V2Se (P4/nmm)
functional: r²SCAN+rVV10
ρ: 6.30 g/cc
decomposition energy ΔE_d (compound minus competing phases): 172 meV/atom
atomization energy per atom: 4.73 eV per atom
electronic DOS g(E_F): 0.51 per eV per atom

monoclinic Au₂SbAsTe₂ (Cc, #9)
functional: r²SCAN+rVV10
ρ: 8.99 g/cc
decomposition energy ΔE_d (compound minus competing phases): 6 meV/atom
atomization energy per atom: 3.16 eV per atom

tetragonal Sc₂ON (P4/nmm, #129)
functional: DFT (r2SCAN)
ρ: 4.45 g/cc
decomposition energy ΔE_d (compound minus competing phases): 40 meV/atom
atomization energy per atom: 6.65 eV per atom
electronic DOS g(E_F): 0.26 per eV per atom

monoclinic GeSiAs₂ (Cm, #8)
functional: r²SCAN+rVV10
ρ: 4.47 g/cc
decomposition energy ΔE_d (compound minus competing phases): 7 meV/atom
atomization energy per atom: 3.83 eV per atom

Cs2TiO3 (Cmce)
functional: r²SCAN+U
ρ: 4.41 g/cc
decomposition energy ΔE_d (compound minus competing phases): -30 meV/atom

triclinic PbAl₉P₉Te₂S₃₆ (P1, #1)
functional: r²SCAN+rVV10
ρ: 2.47 g/cc
decomposition energy ΔE_d (compound minus competing phases): 39 meV/atom

orthorhombic PbZrO₃ (Pbam, #55)
functional: DFT (r2SCAN)
ρ: 8.00 g/cc
decomposition energy ΔE_d (compound minus competing phases): 34 meV/atom
atomization energy per atom: 6.12 eV per atom
experiment: density 8.3 g/cm³

tetragonal LaW₂Al₄ (I4/mmm, #139)
functional: DFT (r2SCAN)
ρ: 8.12 g/cc
decomposition energy ΔE_d (compound minus competing phases): 89 meV/atom
atomization energy per atom: 5.13 eV per atom
electronic DOS g(E_F): 0.50 per eV per atom

monoclinic Mg₅HgS₆ (C2/c, #15)
functional: DFT (r2SCAN)
ρ: 3.90 g/cc
decomposition energy ΔE_d (compound minus competing phases): 66 meV/atom
atomization energy per atom: 3.59 eV per atom

KNaLiP7 (Pbca)
functional: DFT (r2SCAN)
ρ: 1.78 g/cc
decomposition energy ΔE_d (compound minus competing phases): 15 meV/atom
atomization energy per atom: 3.17 eV per atom

triclinic Be₂(NH₃)B₂N₂F₄ (P1, #1)
functional: r²SCAN+rVV10
ρ: 1.90 g/cc
decomposition energy ΔE_d (compound minus competing phases): 22 meV/atom
atomization energy per atom: 5.23 eV per atom

AuI (P42/ncm)
functional: DFT (r2SCAN)
ρ: 7.78 g/cc
decomposition energy ΔE_d (compound minus competing phases): -31 meV/atom
atomization energy per atom: 2.43 eV per atom
experiment: density 8.25 g/cm³ (tetragonal), cohesive energy 117.4 kcal/mol (298 K)

Na2N (Immm)
functional: optB86b-vdW
ρ: 1.36 g/cc
decomposition energy ΔE_d (compound minus competing phases): 75 meV/atom
electronic DOS g(E_F): 0.44 per eV per atom

KNbSe2 (P-6m2)
functional: r²SCAN+rVV10
ρ: 5.34 g/cc
decomposition energy ΔE_d (compound minus competing phases): 12 meV/atom
atomization energy per atom: 4.47 eV per atom

NiTeO3 (R-3)
functional: r²SCAN+U
ρ: 5.12 g/cc
decomposition energy ΔE_d (compound minus competing phases): 18 meV/atom

YMgIn3SnN6 (P3)
functional: DFT (r2SCAN)
ρ: 6.08 g/cc
atomization energy per atom: 4.24 eV per atom

AlTiTaO6 (Pc)
functional: BEEF-vdW
ρ: 6.08 g/cc

orthorhombic HgV₂O₆ (Pbca, #61)
functional: r²SCAN+D4
ρ: 6.32 g/cc
decomposition energy ΔE_d (compound minus competing phases): -17 meV/atom

tetragonal In₂Ga₂SiTe₄ (P4̄, #81)
functional: r²SCAN+rVV10
ρ: 5.36 g/cc
atomization energy per atom: 3.24 eV per atom

rhombohedral YMg₃As₃ (R3̄, #148)
functional: DFT (r2SCAN)
ρ: 3.82 g/cc
decomposition energy ΔE_d (compound minus competing phases): 54 meV/atom
atomization energy per atom: 3.58 eV per atom

tetragonal TlGaAl₂As₄ (I4̄, #82)
functional: r²SCAN+rVV10
ρ: 5.38 g/cc
decomposition energy ΔE_d (compound minus competing phases): 43 meV/atom
atomization energy per atom: 3.52 eV per atom

tetragonal Sc₂RhN (I4mm, #107)
functional: DFT (r2SCAN)
ρ: 6.06 g/cc
atomization energy per atom: 6.10 eV per atom
electronic DOS g(E_F): 0.152 per eV per atom

BiPd4Te7 (R3)
functional: DFT (r2SCAN)
ρ: 8.53 g/cc
decomposition energy ΔE_d (compound minus competing phases): 33 meV/atom
atomization energy per atom: 3.18 eV per atom
electronic DOS g(E_F): 0.56 per eV per atom

tetragonal GeSiO₄ (I4̄, #82)
functional: DFT (r2SCAN)
ρ: 2.99 g/cc
decomposition energy ΔE_d (compound minus competing phases): 50 meV/atom
atomization energy per atom: 5.69 eV per atom